Q: What does DFT (r2SCAN) give for a neutral vacancy on the aluminum sublattice (site 1 of 2) in rhombohedral ordered Ga<sub>0.75</sub>Al<sub>0.25</sub>As in R3m (48-atom host supercell, chemical potentials taken from the elemental phases) (remark: doubtful)?
A: The formation energy E<sub>f</sub> is 4.33 eV.

Task: estimate the DFT (LDA) result for a neutral zinc antisite on the aluminum site (next to 6 Al and 6 Zn) in trigonal Zn<sub>2</sub>Al<sub>3</sub> in P-3m1 (aluminum-rich, 35 atoms/cell) (remark: doubtful: it includes the strain energy of another functional's geometry).
Answer: formation energy E<sub>f</sub> -0.02 eV